{"compound": "α-quartz SiO2", "space_group": "#154", "system": "P–Mg complex (P(Si)–Mg(Si)), defect charge -1, C1 point symmetry", "method": "RPBE at r²SCAN's lattice", "bond length P-O (the shortest at the defect) [Å]": 1.485}